DFT results

According to HSE, La on Y's site in rhombohedral YOF [R-3m] (remark: this charge state isn't settled) has a r<sub>min</sub>(La–F), charge state q = +3 of 2.30 angstrom, a lanthanum displacement from the lattice site in the +3 charge state of 0.47 angstrom, a r<sub>min</sub>(La–O), charge state q = +2 of 2.33 angstrom, a lanthanum displacement from the lattice site in the +2 charge state of 0.38 angstrom, a r<sub>min</sub>(La–O), charge state q = -1 of 2.36 angstrom and a lanthanum displacement from the lattice site in the -1 charge state of 0.06 angstrom.